Computed values

hydroxylated m-HfO₂(1̄11) slab with 2.3 singly coordinated and 2.3 bridge-bonded OH groups per nm² of surface, surface Hf atom (bonded to 6 O, and to N of the adsorbate; 1.5 Å below the adsorbate-free surface's top heavy atom) beside the adsorbed product of the step O-W(NtBu)2(NMe2)* + H2O → O-W(NtBu)2(OH)* + HNMe2 (earlier: W(NtBu)2(NMe2)2 binds at O-H and loses NMe2 as HNMe2), areal coverage of 0.76 per square nanometer by r²SCAN+rVV10 (remark: the product may have lower forms) => minimum Hf–O bond length 2.08 angstrom, longest Hf-O bond distance 2.24 angstrom, surface–adsorbate Hf–N bond length 2.32 angstrom
adsorbed Al(CH₃)₂Cl₂ splitting into adsorbed Al(CH₃)Cl₂ and CH₃ on θ-CuAl₂(101) (Al/Cu-terminated) by r²SCAN+rVV10//rev-vdW-DF2 (remark: the same calculation in rev-vdW-DF2 missed its lab check; DFT didn't follow the whole path) => E_a from the adsorbed reactant 0.62 eV
bare α-Al2O3(1-102), etch step *OH + *OH → *O + H2O(g) (H2O forming from OH and a neighbouring OH; once the site has reacted with 2 HBr), 1.22 nm² cell by rev-vdW-DF2//r²SCAN+rVV10 (remark: not checked against measurements; includes a rearrangement after desorption) => energy required to desorb the volatile reaction product 1.45 eV
Ti substituting for Cu at the coincidence interface of Al-terminated θ-CuAl2(001) with Ti(0001), one impurity atom per 1.08 nm², near-coincidence match of 3:15 surface cells, in-plane rotation 15°, misfit accommodated by straining the titanium 0.1% and -3.6% by DFT-r2SCAN (remark: not checked against measurements; an idealized interface, with no sites tried inside the Ti; the partner has distorted; the host has moments that may be an artifact; the interface was relaxed in a higher electronic state; may depend strongly on the coverage; the conductor would break within itself first; the fracture surfaces are metastable) => bulk-to-free-surface segregation energy of a substitutional solute, bulk CuAl₂ to CuAl₂ fracture surface (negative ⇒ segregation favoured) -0.40 eV
Si(100)-(2×1), with one H on each dimer atom, etch step H(g) → H (on the site's neighbour Si), with none of the surface's bonds parted, though Si-Si is stretched to 2.9 Å (the first reaction of H• near the C-Si back bond of (*Si)2(*SiH)CH; C in place of the reacting Si atom), 1.18 nm² cell by HSE06-D3(BJ)//r²SCAN+rVV10 with a CCSD(T) cluster correction (remark: not checked against measurements) => energy of reaction (infinitely separated reactants to product) -0.94 eV
RhSi (rhodium silicide) in Pnma, #62, vacancy-assisted cobalt migration, Si-site species + V_Si pair, cell setting b < a < c, chemical-potential range cut off by elemental precipitation or spontaneous vacancies, stability against other compounds not imposed by optB86b-vdW on r²SCAN geometries (remark: the same calculation in r2SCAN missed its lab check; diffusion in real samples may be far faster) => activation energy for diffusion including vacancy formation in the rhodium-rich limit 1.87 eV, activation energy for diffusion including vacancy formation in the silicon-rich limit 3.44 eV
reactant complex of the gas-phase ligand exchange Co(acac)2 + AlH(CH3)2 → CoH(acac) + Al(acac)(CH3)2, quartet; acac: acetylacetonate by PBE0-D3(BJ)//ωB97X-D3(BJ) (remark: not checked against measurements) => H_rel (298 K, separated reactants as zero) -93.8 kJ mol⁻¹
near-interfacial oxygen vacancy in the Al₂O₃/In₀.₅Ga₀.₅As(110) system, 4.2 Å into the amorphous Al2O3 from interface 2, the lower (110) face of In0.5Ga0.5As against Al2O3, at a site bonded to 3 Al by TASK (remark: one site in one model; one charge is only metastable; includes a wider rearrangement of the stack; a lower structure may be missing; the same calculation in HSE06 missed its lab check) => Fermi level position above the In₀.₅Ga₀.₅As VBM where the stable charge state changes between +2 and +1 1.16 eV
cubic yttrium oxide, silicon–fluorine defect pair (Si(Y)–F(O)), energetically preferred configuration in each charge state by DD-r²SCAN (remark: not checked against measurements) => lowest principal value of the elastic dipole tensor for q = +2, E_F = E_VBM (positive = expansive) -13.8 eV, intermediate principal value of the elastic dipole tensor (positive = expansive) for charge state +2, Fermi level at the VBM -11.8 eV, highest principal component of the elastic dipole tensor, P_max (charge state +2, Fermi level at the valence band maximum, positive for expansion of the host) -8.7 eV
InP (indium phosphide) in F4̄3m, #216, P knock-on, [0.17 -1 0.01] recoil in a 144-atom cell at 0 K, 4-fold In coordination, launched 48° from the vector to a bonded neighbour, initial line of flight passing 1.7 Å from the In atom 4.6 Å ahead by r²SCAN molecular dynamics => maximum excursion d_max of the primary knock-on atom (PKA) following a recoil of 6.91 eV 1.78 angstrom, maximum excursion d_max of the primary knock-on atom (PKA) following a recoil of 8.29 eV 2.32 angstrom, maximum excursion d_max of the primary knock-on atom (PKA) following a recoil of 9.95 eV 2.85 angstrom, maximum excursion d_max of the primary knock-on atom (PKA) following a recoil of 11.9 eV 3.20 angstrom, maximum excursion d_max of the primary knock-on atom (PKA) following a recoil of 14.3 eV 4.67 angstrom, maximum excursion d_max of the primary knock-on atom (PKA) following a recoil of 15.7 eV 6.09 angstrom
aqueous-phase reaction Si(CH₂CH₂CF₃)(OH)₂-OSiH₃ + H₃PO₄ breaking the Si-O bond (cluster model of a low-k film or silane monolayer), extra explicit waters: 3, etchant: 1 M, mechanism: associative by ωB97M-V/SMD//B3LYP-D4 (remark: this method missed its lab check) => Gibbs free energy of the reactant complex relative to the separated reactants at 25 °C 19.0 kJ mol⁻¹, free energy of activation from the separated reactants to the first transition state at 25 °C (Si–O bond formation with 2 hydrogen transfers) 78.0 kJ mol⁻¹, relative Gibbs energy of the intermediate adduct (25 °C, separated reactants taken as zero) 66.0 kJ mol⁻¹, G(product complex) − G(separated reactants) at 25 °C 26.1 kJ mol⁻¹
gas-phase protolysis Ir(EtCp)(CO)2 + CH3OH → Ir(CH3O)(CO)2 + EtCpH, EtCpH: 1-ethylcyclopentadiene by PW6B95-D3(BJ)//ωB97X-D3(BJ) (remark: the same calculation in ωB97M-V missed its lab check on activation energies; the saddle lies below the separated products; part of the path wasn't followed, so the barrier may be higher) => enthalpy barrier at 298 K with respect to the free reactants on the singlet potential energy surface 99.1 kJ mol⁻¹